First-principles data

According to HSE06, Mg on Hf's site next to Ti on Hf's site in HfZrO4 (space group Pc) (an ordered alloy, in its lowest form at each charge) (remark: the pair may not be bound; not checked against measurements) has a trace of the relaxation volume tensor for q = -3, E_F at the VBM of 2.9 Å³ and a charge-state -3 relaxation volume, Fermi level pinned to the conduction band edge of -2.3 Å³.
According to PBEsol, the nitrogen-vacancy pair (NO–VO) in theta-aluminum(III) oxide (in the lowest-lying minimum on its diffusion path) (remark: a rival form or path lies close; not checked against measurements) has a trace of the relaxation volume tensor for q = -1, E_F at the VBM of 1.6 Å³ and a charge-state -1 relaxation volume, Fermi level pinned to the conduction band edge of -5.6 Å³.
According to DD-r²SCAN, the chlorine-scandium pair (ClO–ScZr) in monoclinic zirconium(IV) oxide (space group P2₁/c, No. 14) (ground-state structure at each charge state q) (remark: not checked against measurements) has a relaxation volume in charge state 0 of 3.5 Å³, a rate of change of formation energy with (001) in-plane biaxial tensile strain at charge 0 of -195 meV/% and a strain derivative of the defect formation energy under uniaxial tension along [100], charge state 0 of -10 meV/%.
At the r2SCAN level, silicon on the carbon site paired with silicon-site vanadium in 4H-carborundum (ground-state structure at each charge state q) (remark: not checked against measurements) shows a trace of the relaxation volume tensor for q = -1, E_F at the VBM of 18.2 Å³, a charge-state -1 relaxation volume, Fermi level pinned to the conduction band edge of 17.9 Å³, a formation energy shift per percent of tensile biaxial (001) strain, q = -1, at E_F = E_V of -541 meV/% and a strain sensitivity of the charged-state formation energy at the VBM, q = -1, uniaxial tensile stress along [100], signed per unit tensile strain of -216 meV/%.
According to HSE06, Fe on Ga's site next to Ge on Ga's site in wurtzite GaN (space group P63mc) (in its lowest form at each charge) (remark: not checked against measurements) has a relaxation volume in charge state 0 of 1.5 Å³, a rate of change of formation energy with (001) in-plane biaxial tensile strain at charge 0 of -37 meV/%, a strain sensitivity of the defect formation energy under [100] uniaxial tensile stress, signed minimum over orientations (q = 0) of -23 meV/% and a maximum ∂E_form/∂ε over orientations, uniaxial tension along [100] with lateral relaxation, charge state 0 of -2 meV/%.